Calculated properties

Q: What does RPBE ΔSCF on r²SCAN+rVV10 geometries give for a surface W atom (bonded to 10 W, and to C and Al of the adsorbate; 0.1 Å above the adsorbate-free surface's top heavy atom) beside the adsorbed product of the step AlHMe2 → AlMe2* + H* on clean W(110) (θ = 0.88 nm⁻²) (remark: its lab check passed, but had no case like this; the product may have lower forms)?
A: The BE(W 4f7/2) relative to the Fermi edge with single-line experimental calibration is 31.26 eV and the E$_{B}$(W 4f7/2) − E$_{B}$(substrate W 4f7/2) is -0.13 eV.